DFT results

r²SCAN+rVV10 run on beta-SeO2 (Pmc21), chromium on the selenium site (site 2 of 2), 1 out of 8 (remark: doubtful) finished: largest spin moment on one atom = 1.544 μB
optB88-vdW run on Ba8AgAs5 (barium silver arsenide) (I-4), germanium on the arsenic site (site 1 of 2), doped with 20% germanium (remark: doubtful: differences from other cells or methods may come from unequal k-meshes, smearings or other settings) finished: largest spin moment on one atom = 0.248 μB
HSE06 hybrid DFT run on intermetallic CrAu12In3 (P4/mmm) finished: largest spin moment on one atom = 4.121 μB
vdW-DF-C09 run on NbZn15Se16 (niobium zinc selenide) (I-43m) (remark: doubtful) finished: largest spin moment on one atom = 0.881 μB
DFT (PBEsol) run on sanguite (KCuCl3) (P21/c) (remark: not the ground state) finished: largest spin moment on one atom = 0.488 μB
r2SCAN meta-GGA run on Y6TaNbO14 (C2/m), neutral O vacancy (site 4 of 5), 44-atom cell finished: largest spin moment on one atom = 0.505 μB
r2SCAN meta-GGA run on SrCaGe (strontium calcium germanide) (F-43m), sodium on the calcium site, 1 out of 8 finished: largest spin moment on one atom = 0.070 μB
GAM run on Cs2RbMnO4 (cesium rubidium manganese oxide) (Imm2), (1 0 0) surface, 15.7-Å-thick slab finished: largest spin moment on one atom = 1.812 μB
r2SCAN meta-GGA run on delafossite CuAlO2 (R-3m), Ti substituting for Al, 1 in 16 (remark: doubtful: the run may have ended in a false, metastable or unconverged electronic or spin state) finished: largest spin moment on one atom = 0.735 μB
r²SCAN+rVV10 run on Cs2SrMnBr6 (P-3m1) finished: largest spin moment on one atom = 4.619 μB
r²SCAN+D3(BJ)-ATM run on Rb2H2SeO2Cl4 (Cmc21), nitrogen on the oxygen site (3-fold site), 1 out of 8 (remark: doubtful: the cell's symmetry or starting geometry may have kept it from a lower structure) finished: largest spin moment on one atom = 0.172 μB
TM run on Hg4Cd12PS15 (Imm2) (remark: doubtful) finished: largest spin moment on one atom = 0.080 μB